the MnP-type NiSi(010) / CsCl-type IrAl(110) junction, listed from the bottom up, matched at 4:9 surface cells, strained by up to 1.9%, each crystal's close-packed rows turned from the last one's by 9° by RPBE (remark: the same calculation in r2SCAN missed its lab check; an idealized interface) → work of adhesion per unit area for IrAl atop NiSi 2.55 J/m²
coincidence interface of B20 CoSi(001) with Ti(0001), 6:15 surface unit cells, twist angle 0°, in-plane strain in Ti of 3.4% and -0.5% by DFT (r2SCAN) (remark: this method missed its lab check; an idealized interface; the partner is strained, as a thick film wouldn't be; the partner has distorted; the interface was relaxed in a higher electronic state; its electronic or magnetic state is unsure) → Wad 3.89 J/m²
coincidence interface of Ru(0001) with bcc Ta(110), 6:5 surface unit cells, twist angle 19.5°, in-plane strain in Ta of 0.2% and -1.8% by RPBE (remark: the same calculation in r2SCAN missed its lab check; an idealized interface) → Wad 4.46 J/m²
coincidence interface of Mo(110) with Ta-terminated WC-type TaN(0001), 15:14 lattice match, 0.4° rotation, strains of 1.4% and -0.7% in TaN by DFT (r2SCAN) (remark: this method missed its lab check; an idealized interface) → Wad 5.80 J/m²
the hcp Re(0001) / bcc Mo(110) junction, listed from the bottom up, matched at 15:14 surface cells, strained by up to 0.7%, each crystal's close-packed rows turned from the last one's by 11° by DFT (r2SCAN) (remark: this method missed its lab check; an idealized interface) → work of adhesion between bottom Re and top Mo 4.84 J/m²
the bcc Mo(001) / Al-terminated CsCl-type RuAl(001) junction, listed from the bottom up, strained by up to 2.8%, close-packed rows parallel by DFT (r2SCAN) (remark: this method missed its lab check; an idealized interface; it has moments that may be an artifact) → Wa for RuAl over Mo 4.12 J/m²
coincidence interface of Ir(111) with N-terminated wurtzite AlN(000-1), 4:3 lattice match, 30° rotation, strains of 1% and 1% in AlN by DFT (r2SCAN) (remark: this method missed its lab check; an idealized interface) → Wad 3.05 J/m², work of separation along the original interface plane, each face keeping its interfacial atoms 4.18 J/m²
the fcc Ir(111) / 7 atomic planes of Ta-terminated rock-salt TaN(111) / fcc Ir(111) junction, listed from the bottom up, matched at 4:3:4 surface cells, strained by up to 0.7%, each crystal's close-packed rows turned from the last one's by 30° then 30°, the two leads twinned by RPBE (remark: the same calculation in r2SCAN missed its lab check; an idealized interface) → Wa of the upper Ir/TaN interface 5.33 J/m²
MnP-type NiSi(010) / rock-salt TiN(001) junction, stacking from bottom to top, 5:16 coincidence cell, strain ≤ 2.4%, close-packed rows rotated by 3° from one crystal to the next by RPBE (remark: the same calculation in r2SCAN missed its lab check; an idealized interface; a lower structure may exist) → work of adhesion per unit area for TiN atop NiSi 0.74 J/m²
fcc Cu(111) / Mo-terminated W5Si3-type Mo5Si3(110) junction, bottom-up layer order, 12:2 surface-cell ratio, up to 1.9% applied strain, close-packed rows parallel by DFT (r2SCAN) (remark: this method missed its lab check; an idealized interface) → Wa for Mo₅Si₃ over Cu 3.41 J/m²
coincidence interface of Si-terminated CoSi2(111) with Si-terminated 3C-SiC(111), 9:13 lattice match, 13.9° rotation, strains of 1.5% and 1.5% in SiC by r2SCAN+rVV10 (remark: the same calculation in r2SCAN missed its lab check; an idealized interface; its electronic or magnetic state is unsure) → Wad 3.42 J/m²
bcc Mo(110) / 9 atomic planes of O-terminated monoclinic MoO2(010) / bcc Mo(110) junction, stack listed bottom to top, 12:3:12 surface unit cells, maximum strain 2.8%, twist between close-packed rows of successive crystals 12° then 12° by RPBE (remark: the same calculation in r2SCAN missed its lab check; an idealized interface; a layer is distorted or partly rebuilt; a lower structure may exist) → Wa of the upper Mo/MoO₂ interface 1.65 J/m²
L12 Al3Sc(111) / 3 atomic planes of N-terminated rock-salt TiN(111) / L12 Al3Sc(111) junction, bottom to top, 1:4:1 surface-cell matching, strain up to 2.3%, close-packed rows parallel, leads aligned by RPBE (remark: the same calculation in r2SCAN missed its lab check; an idealized interface) → interfacial work of adhesion, TiN to upper Al₃Sc 2.95 J/m²
CsCl-type RuAl(110) / CsCl-type RhAl(110) junction, lowest layer listed first, strain within 0.1%, close-packed rows parallel by DFT (r2SCAN) (remark: this method missed its lab check; an idealized interface; it has moments that may be an artifact) → work of adhesion per unit area for RhAl atop RuAl 4.75 J/m²
Cu/TaN/Cu sandwich with fcc (111) metal and a 7-plane, N-terminated B1 TaN(111) interlayer, stacking sequence from the bottom, 13:9:13 surface-cell match, coherency strain at most 1.5%, relative azimuthal rotation of close-packed rows between neighbours 14° then 14°, untwinned leads of identical orientation by RPBE (remark: the same calculation in r2SCAN missed its lab check; an idealized interface; a layer is distorted or partly rebuilt) → Wa of the upper Cu/TaN interface 0.30 J/m²
the fcc Al(111) / 4 atomic planes of bcc Ta(110) / fcc Al(111) junction, listed from the bottom up, matched at 6:5:6 surface cells, strained by up to 3.1%, each crystal's close-packed rows turned from the last one's by 19° then 19°, the two leads twinned by DFT (r2SCAN) (remark: this method missed its lab check; an idealized interface) → Ta/upper Al interface work of adhesion 3.48 J/m²